Simulation summary

According to rev-vdW-DF2, LaPdP (P-6m2) has a formation energy of -1.33 eV per atom.